Cd1 Te1, -2% isotropic strain within the (110) plane by bond-order (force field) => E(ε) − E(0) 5.509 meV per atom, mean in-plane normal stress in the tension-positive convention -1.297 GPa